amorphous InGaZnO4 quenched at 3 K/ps, O atom (bonded to 1 Ga and 3 Zn; 2.84 Å from the defect) at an O vacancy holding one H (charge -1; as H on metal; the missing O was bonded to 1 Ga and 3 Zn; nearest metals Zn at 2.0 Å, Ga at 2.0 Å, In at 2.1 Å, Zn at 2.8 Å and Ga at 2.9 Å)
functional: r2SCAN
remark: not checked against measurements; a learned potential made the glass; metals trap two of the electrons, and in HSE06 such forms are almost never as stable as charge +1; without the cell's charged background, about 0.2 eV higher per unit of positive charge; with the core hole its sign may differ
O 1s BE shift (initial state only) vs. mean O BE of the defect-free film: 0.07 eV
change in the atom's initial-state O 1s binding energy on introducing the defect: -0.05 eV

amorphous Ga-Zn oxide (Ga:Zn = 5:1), O atom (bonded to 3 Ga; 3.45 Å from the defect) at interstitial H (charge -1; as a hydroxyl; nearest metals Ga at 2.6 Å, Zn at 2.7 Å, Ga at 3.1 Å, Ga at 3.2 Å and Ga at 3.3 Å)
functional: r2SCAN
remark: not checked against measurements; a learned potential made the glass; metals trap two of the electrons, and in HSE06 such forms are almost never as stable as charge +1; includes a lasting rearrangement of the glass; without the cell's charged background, about 0.2 eV higher per unit of positive charge; with the core hole its sign may differ
O 1s BE shift (initial state only) vs. mean O BE of the defect-free film: 0.34 eV
change in the atom's initial-state O 1s binding energy on introducing the defect: -0.08 eV

amorphous Ga-Zn oxide (Ga:Zn = 1:5), O atom (bonded to 4 Zn; 2.63 Å from the defect) at an O vacancy holding one H (charge -1; as H on metal; the missing O was bonded to 4 Zn; nearest metals Zn at 1.8 Å, Zn at 1.8 Å, Zn at 2.2 Å, Zn at 2.7 Å and Zn at 3.3 Å)
functional: r2SCAN
remark: not checked against measurements; a learned potential made the glass; metals trap two of the electrons, and in HSE06 such forms are almost never as stable as charge +1; without the cell's charged background, about 0.2 eV higher per unit of positive charge; with the core hole its sign may differ
O 1s BE shift (initial state only) vs. mean O BE of the defect-free film: 0.53 eV
change in the atom's initial-state O 1s binding energy on introducing the defect: 0.34 eV

amorphous In-Ga-Zn oxide (In:Ga:Zn = 2:1:1), O atom (bonded to 3 In and 1 Zn; 3.94 Å from the defect) at an O vacancy (charge 0; the missing O was bonded to 2 In, 1 Ga and 1 Zn; nearest metals Ga at 1.7 Å, In at 2.0 Å, In at 2.2 Å, Zn at 2.2 Å and Zn at 3.1 Å)
functional: r2SCAN
remark: not checked against measurements; a learned potential made the glass; it may ionize in a larger cell; with the core hole its sign may differ
O 1s BE shift (initial state only) vs. mean O BE of the defect-free film: -0.21 eV
change in the atom's initial-state O 1s binding energy on introducing the defect: -0.02 eV

amorphous 3:1:1 indium-gallium-zinc oxide, O atom (bonded to 3 In and 1 Zn; 2.86 Å from the defect) at an O vacancy holding two H (charge +2; as one H on metal and a hydroxyl; the missing O was bonded to 3 In and 1 Ga; nearest metals Ga at 1.7 Å, In at 2.3 Å, In at 2.6 Å, In at 2.9 Å and In at 3.3 Å)
functional: r2SCAN
remark: not checked against measurements; a learned potential made the glass; without the cell's charged background, about 0.2 eV higher per unit of positive charge; with the core hole its sign may differ
O 1s BE shift (initial state only) vs. mean O BE of the defect-free film: 0.78 eV
change in the atom's initial-state O 1s binding energy on introducing the defect: 0.57 eV

amorphous 1:3:6 indium-gallium-zinc oxide, O atom (bonded to 2 Ga and 2 Zn; 3.07 Å from the defect) at an O vacancy holding one H (charge -1; as H on metal; the missing O was bonded to 1 In, 2 Ga and 1 Zn; nearest metals Ga at 1.7 Å, Ga at 1.7 Å, Zn at 1.9 Å, In at 2.6 Å and Ga at 3.2 Å)
functional: r2SCAN
remark: not checked against measurements; a learned potential made the glass; metals trap two of the electrons, and in HSE06 such forms are almost never as stable as charge +1; without the cell's charged background, about 0.2 eV higher per unit of positive charge; with the core hole its sign may differ
O 1s BE shift (initial state only) vs. mean O BE of the defect-free film: 0.20 eV
change in the atom's initial-state O 1s binding energy on introducing the defect: -0.11 eV

amorphous 5:1:3 indium-gallium-zinc oxide, O atom (bonded to 4 Zn; 3.13 Å from the defect) at an O vacancy (charge +2; the missing O was bonded to 2 In and 2 Zn; nearest metals Zn at 2.3 Å, In at 2.6 Å, Zn at 2.8 Å, In at 2.8 Å and Ga at 3.1 Å)
functional: r2SCAN
remark: not checked against measurements; a learned potential made the glass; includes a lasting rearrangement of the glass; without the cell's charged background, about 0.2 eV higher per unit of positive charge; with the core hole its sign may differ
O 1s BE shift (initial state only) vs. mean O BE of the defect-free film: 0.98 eV
change in the atom's initial-state O 1s binding energy on introducing the defect: 0.42 eV

amorphous In-Ga-Zn oxide (In:Ga:Zn = 1:3:2), O atom (bonded to 2 Ga and 2 Zn; 3.81 Å from the defect) at an O vacancy (charge 0; the missing O was bonded to 2 In, 1 Ga and 1 Zn; nearest metals In at 1.8 Å, In at 1.9 Å, Ga at 2.2 Å, Zn at 2.5 Å and Ga at 3.6 Å)
functional: r2SCAN
remark: not checked against measurements; a learned potential made the glass; with the core hole its sign may differ
O 1s BE shift (initial state only) vs. mean O BE of the defect-free film: 0.51 eV
change in the atom's initial-state O 1s binding energy on introducing the defect: 0.23 eV

amorphous Ga-Zn oxide (Ga:Zn = 2:1), O atom (bonded to 2 Ga and 1 Zn; 2.50 Å from the defect) at an O vacancy holding one H (charge +1; as H on metal; the missing O was bonded to 3 Ga; nearest metals Ga at 1.8 Å, Ga at 2.0 Å, Ga at 2.3 Å, Zn at 3.2 Å and Ga at 3.3 Å)
functional: r2SCAN
remark: not checked against measurements; a learned potential made the glass; without the cell's charged background, about 0.2 eV higher per unit of positive charge; with the core hole its sign may differ
O 1s BE shift (initial state only) vs. mean O BE of the defect-free film: 0.04 eV
change in the atom's initial-state O 1s binding energy on introducing the defect: -0.04 eV